{"compound": "GaTe/SnS2 van der Waals heterostructure", "method": "r2SCAN+rVV10 with HSE06 band edges", "remark": "this method failed a lab check: barrier for holes", "hole barrier from the lower sheet into the upper [eV]": -1.713}
{"compound": "PbHf0.25Ge0.75O3/NaNb0.25Sb0.75O3 on PbHf0.25Ge0.75O3(001)", "method": "a dielectric-dependent hybrid+SOC", "remark": "this method failed a lab check: barrier for electrons", "electron barrier from the first layer into the second [eV]": -0.250}
{"compound": "Fm-3m NiSi2(111) on P63/mmc BaAgSb(0001)", "method": "r2SCAN+rVV10", "shortest distance across [Å]": 3.19, "interface dipole [eV]": 2.86}
{"compound": "Mg3Sb2(0001)/K2Te(111) heterojunction", "method": "r2SCAN+rVV10 with HSE06 band edges", "valence offset (film less substrate) [eV]": 2.44, "conduction offset (film less substrate) [eV]": 0.18}
{"compound": "cubic CuI(110)/CuInTe2(110) heterojunction", "method": "r2SCAN+rVV10 with HSE06 band edges", "remark": "not checked against measurements", "valence offset (film less substrate) [eV]": -0.44, "conduction offset (film less substrate) [eV]": 1.28}
{"compound": "Y3Ge5(011) deposited on CrN(100)", "method": "r2SCAN+rVV10", "remark": "this method failed a lab check: work of separation", "work of separation [J/m²]": 1.49}
{"compound": "TiSi2/Si(100) metal-semiconductor junction, with segregated Ge", "method": "r2SCAN with HSE06 band edges", "remark": "this method failed its lab check", "electron barrier [eV]": 0.44, "hole barrier [eV]": 0.68}
{"compound": "TmAu(110) contact to AlInAs2(100) [zincblende (110)]", "method": "r2SCAN+rVV10 with HSE06 band edges", "remark": "this method failed a lab check: a barrier's change between two metals on one substrate; 4f levels left out", "electron barrier [eV]": 0.53, "hole barrier [eV]": 0.87}
{"compound": "In(101) on ReB2(10−10) (rhenium diboride structure)", "method": "r2SCAN+rVV10", "work of separation [J/m²]": 2.53, "work of adhesion (at most twice the metal's surface energy) [J/m²]": 1.03, "contact angle [degrees]": 0, "spacing [Å]": 2.17}
{"compound": "Be(0001) on KBr(110) (rock salt structure)", "method": "r2SCAN+rVV10 with HSE06 band edges", "electron barrier [eV]": 3.55}
{"compound": "Pb(001)/MoB2(10−14) (rhombohedral MoB2 structure) stack", "method": "r2SCAN+rVV10", "work of separation [J/m²]": 1.53, "work of adhesion (at most twice the metal's surface energy) [J/m²]": 0.93, "contact angle [degrees]": 0, "spacing [Å]": 2.21}
{"compound": "Ag2SiS3(001)/HoNiSb(110) heterojunction", "method": "r2SCAN+rVV10 with HSE06 band edges", "remark": "4f levels left out", "valence offset (film less substrate) [eV]": -1.98, "conduction offset (film less substrate) [eV]": 0.12}